Calculated properties

Crystal, Space group, System, Theory, Remark, Result
Al3Sc, Pm-3m, "L12 structure, in tension along [110], other stresses relaxed", r²SCAN, this method missed its lab check, tensile σ_ideal (first true-stress peak) 11.2 GPa; σ_ideal/E 0.056
interstitial Co in amorphous SiO2, -, Fermi level at mid-gap, HSE06 on r²SCAN geometries, not checked against measurements; a learned potential made the glass, energetically favoured charge state 1 e
m-ZrO2(-111) hydroxylated with 4.5 bridging OH nm⁻², -, "reaction C6H11O* + H2O → C6H12O + OH* at a full inhibitor layer of 3-hexyne (bound by hexyne + H* → C6H11*; 3.0 per nm²), 1.33 nm² cell, gas at 10 Pa", transition-state theory on rev-vdW-DF2//r²SCAN+rVV10, r2SCAN+rVV10 missed its lab check on layers' densities and losses, kB T² d ln k_des/dT for the gaseous product at 250 °C 0.73 eV; log10 of the rate coefficient for desorption of the gaseous product in s⁻¹ at 250 °C 11.4
α-quartz SiO2(0001) with a geminal silanol density of 9.7 nm⁻², -, "surface Si atom (bonded to 3 O, and to C of the adsorbate; 1.0 Å below the adsorbate-free surface's top heavy atom) beside reacted CH2 (turned into CH3O (with OH from the slab, on Si)), coverage 0.70 per nm²", r²SCAN+rVV10, other products may be lower, minimum bond distance r_min(Si–O) 1.62 Å; length of the longest silicon–oxygen bond 1.63 Å; Si–C bond length to the adsorbate 1.87 Å